Sb2S2Te (I4/mmm), at 4 GPa / PET-OMat-S (machine-learned potential) / V/N 24 Å^3/atom